First-principles data

When a neutral Ca-on-Zn antisite in CaZn2P2 (space group P-3m1) (30-atom cell, from the pure elements) is calculated with WC (remark: doubtful: it includes the strain energy of another functional's geometry), the E_f is -0.41 eV.
We ran TM on a neutral vacancy on the platinum sublattice (VPt) in PtSbS (space group P2_13, #198) (24-atom cell, from the pure elements) (remark: doubtful: it includes the strain energy of another functional's geometry) and found that its E_f is 0.68 eV.
When a neutral Mn vacancy in MnAu4Al2 (space group I4/mmm) (28-atom cell, from the pure elements) is calculated with r2SCAN meta-GGA (remark: doubtful: it includes the strain energy of another functional's geometry), the E_f is 1.07 eV.
When a neutral calcium self-interstitial (Ca_i) in SnCuCa (space group Pnma, #62) (24-atom cell, from the pure elements) is calculated with HSE06 hybrid DFT (remark: doubtful: it includes the strain energy of another functional's geometry), the E_f is 2.80 eV.
We ran r2SCAN meta-GGA on a neutral vacancy on the aluminum sublattice (VAl) in ordered TiPdAuIn0.5Al0.5 (space group P-4m2, #115) (32-atom cell, from the pure elements) and found that its E_f is 2.22 eV.
We ran DFT (PBEsol) on neutral antisite chromium on the hafnium sublattice (CrHf) in Hf2Cr4Ge5 (space group Ibam, #72) (44-atom cell, from the pure elements) and found that its E_f is 1.85 eV.
We ran SG4 on a neutral vacancy on the indium sublattice (VIn) (next to 12 Rh) in In3Rh7 (space group P-1, #2) (30-atom cell, In-rich) (remark: doubtful: it includes the strain energy of another functional's geometry) and found that its E_f is 3.84 eV.
We ran optPBE-vdW on a neutral vacancy on the indium sublattice (VIn) (site 1 of 3) in AlIn5 (space group Cmmm, #65) (36-atom cell, Al-rich) (remark: doubtful: it includes the strain energy of another functional's geometry) and found that its E_f is -0.03 eV.
When a neutral vacancy on the aluminum sublattice (VAl) in Al3FeLa3Si2 (space group P31m, #157) (27-atom cell, from the pure elements) is calculated with DFT (PBEsol), the E_f is 1.67 eV.
When neutral antisite platinum on the gold sublattice (PtAu) in AuPt3Sr2Si4 (space group P-4m2, #115) (40-atom cell, from the pure elements) is calculated with HSE06 hybrid DFT (remark: doubtful: it includes the strain energy of another functional's geometry), the E_f is -1.40 eV.
When a neutral vacancy on the rhodium sublattice (VRh) (11-fold site) in Rh6CaGe3Sb (space group P-6m2, #187) (33-atom cell, from the pure elements) is calculated with DFT (PBEsol), the E_f is 1.61 eV.
When a neutral vacancy on the germanium sublattice (VGe) (site 6 of 7) in Ge7Si5 (space group Pm, #6) (24-atom cell, Si-rich) is calculated with r2SCAN meta-GGA, the E_f is 3.66 eV.
When a neutral vacancy on the nitrogen sublattice (VN) (site 4 of 7) in Nb2Zr4HfN7 (space group Cm, #8) (42-atom cell, from the pure elements) is calculated with PET-OMAD-S (machine-learned potential), the E_f is 2.15 eV.
We ran r²SCAN+D3(BJ)-ATM+SOC on neutral antisite carbon on the nitrogen sublattice (CN) in Nb3TiC2N2 (space group I4/mmm, #139) (32-atom cell, from the pure elements) and found that its E_f is 1.06 eV.
We ran r2SCAN meta-GGA on neutral antisite magnesium on the silver sublattice (MgAg) in AgMgCsS2 (space group Cmme, #67) (30-atom cell, from the pure elements) and found that its E_f is 0.57 eV.
We ran DFT (PBEsol) on a neutral vacancy on the platinum sublattice (VPt) (site 4 of 4) in Pt7MgCa2P3 (space group I-4m2, #119) (26-atom cell, from the pure elements) and found that its E_f is 1.93 eV.
When a neutral Sc vacancy (site 1 of 2) in Sc3Pd12Sb (space group P4/mmm) (32-atom cell, from the pure elements) is calculated with GAM (remark: doubtful: it includes the strain energy of another functional's geometry), the E_f is 4.27 eV.
When a neutral vacancy on the tellurium sublattice (VTe) in Cr2ZnTe4 (space group Fd-3m, #227) (28-atom cell, from the pure elements) is calculated with DFT (PBEsol), the E_f is 2.60 eV.
When a neutral vacancy on the fluorine sublattice (v_F) in VMnMgP2O8F2 (space group P-1, #2) (30-atom cell, from the pure elements) is calculated with WC (remark: doubtful: it includes the strain energy of another functional's geometry), the E_f is 5.05 eV.
We ran r²SCAN+rVV10 on a neutral hydrogen interstitial (H_i) in PbPdF6 (space group R-3m, #166) (32-atom cell, from the pure elements) and found that its E_f is -0.21 eV.
We ran PET-OMAD-S (machine-learned potential) on a neutral Se vacancy (site 2 of 2) in Sn4S3Se2Te3 (space group P3m1) (36-atom cell, from the pure elements) (remark: doubtful: it includes the strain energy of another functional's geometry) and found that its E_f is 0.38 eV.
When a neutral Ca vacancy in CaCrF6 (space group R-3) (32-atom cell, from the pure elements) is calculated with r2SCAN meta-GGA (remark: doubtful), the E_f is 11.48 eV.
We ran r2SCAN meta-GGA on a neutral H interstitial in La6Ir2PtNi (space group R3) (30-atom cell, from the pure elements) and found that its E_f is -0.68 eV.
When a neutral hydrogen interstitial (H_i) in CoLaC (space group P4_2/mmc, #131) (24-atom cell, from the pure elements) is calculated with PET-OMat-S (machine-learned potential), the E_f is -0.54 eV.
When a neutral vacancy on the copper sublattice (VCu) in AlCuTi4 (space group P4/mmm, #123) (24-atom cell, from the pure elements) is calculated with MACE-MPA-0 (machine-learned potential), the E_f is 1.40 eV.
We ran r²SCAN+rVV10 on neutral antisite scandium on the chromium sublattice (ScCr) in CrScS3 (space group R-3, #148) (30-atom cell, from the pure elements) and found that its E_f is -2.77 eV.
We ran MACE-MPA-0 (machine-learned potential) on a neutral S vacancy (site 1 of 6) in NaYP2S6 (space group P-1) (40-atom cell, from the pure elements) and found that its E_f is 1.28 eV.
We ran PET-MAD-S 1.6 (machine-learned potential) on a neutral vacancy on the aluminum sublattice (VAl) in Al2CuRh3 (space group P4/mmm, #123) (24-atom cell, from the pure elements) and found that its E_f is 3.80 eV.
We ran DFT-LDA on neutral antisite calcium on the zinc sublattice (CaZn) in ZnCa2O3 (space group Immm, #71) (30-atom cell, from the pure elements) (remark: doubtful: it includes the strain energy of another functional's geometry) and found that its E_f is -3.92 eV.
We ran r2SCAN meta-GGA on a neutral vacancy on the aluminum sublattice (VAl) (4-fold site) in Al6AgCa (space group P4/mmm, #123) (32-atom cell, from the pure elements) and found that its E_f is 1.13 eV.
We ran r2SCAN meta-GGA on a neutral silver self-interstitial (Ag_i) in GaAg2ScS4 (space group I-4, #82) (32-atom cell, from the pure elements) (remark: doubtful: it includes the strain energy of another functional's geometry) and found that its E_f is 2.27 eV.
We ran r2SCAN meta-GGA on a neutral vacancy on the carbon sublattice (v_C) in VZr2CN2 (space group P3m1, #156) (24-atom cell, from the pure elements) (remark: doubtful: the cells may be in different spin or electronic states, so their differences needn't come from the stated change) and found that its E_f is 0.89 eV.